Within HSE06 hybrid DFT, Sr2LaV3O9 [C2/m] is found to have a calculated minimum direct energy gap of 1.43 eV.